First-principles data

r2SCAN+rVV10 run on bare TiN(100) surface, reaction Ru(tmm)(CO)3 → Ru(tmm)(CO)2* + CO* (Ru(tmm)(CO)3 = tricarbonyl(trimethylenemethane)ruthenium) at a full inhibitor layer of iodoethane (bound by EtI → C2H5* + I*; 1.7 per nm²), 1.78 nm² cell (remark: not checked against measurements; an unconfirmed saddle) finished: transition-state level, with the zero of energy at the separated reactants = -0.21 eV, ΔE_TS, inhibited minus uninhibited surface, each at its best site = 0.56 eV
r2SCAN+rVV10 run on bare (111) face of copper, bis(ethylcyclopentadienyl)ruthenium adsorbed on a full inhibitor layer of butanoic acid (bound by nPrCOOH → C4H7O2* + ½ H2; 6.1 per nm²), 1.48 nm² cell (remark: not checked against measurements) finished: E_ads of the molecule (negative = bound) = -0.52 eV
optB88-vdW//r2SCAN+rVV10 run on disordered RuO2/Ru(0001) with 3.8 OH nm⁻², a stand-in for ruthenium's native oxide, H2 adsorbed on a full inhibitor layer of acetic acid (bound by AcOH + OH* → C2H3O2* + H2O; 3.8 per nm²), 1.57 nm² cell (remark: r2SCAN+rVV10 missed its lab check on layers' densities and losses; its electronic state is in doubt; one patch of a glass that a learned potential made) finished: E_ads of the molecule (negative = bound) = -0.12 eV
r2SCAN+rVV10 run on a-SiO2 with a surface OH coverage of 4.1 per nm², reaction O-[C3H9Si]* + Ni(dmap)2 → O-Ni(dmap)* + [C3H9Si]dmap (Ni(dmap)2 = bis(1-dimethylamino-2-propoxo)nickel) at a full inhibitor layer of (dimethylamino)trimethylsilane (bound by SiMe3(NMe2) + H* → SiC3H9* + C2H7N; 2.8 per nm²), 1.45 nm² cell (remark: one patch of a glass that a learned potential made; the slab has a lower form) finished: d_short(Si-O) of the reacting pairs at the TS = 1.84 Å, d_long(Si-O) of the reacting pairs at the TS = 2.17 Å, d_short(Ni-O) of the reacting pairs at the TS = 1.86 Å, d_long(Ni-O) of the reacting pairs at the TS = 1.91 Å, Ni–N distance between the reacting atoms in the transition state = 1.95 Å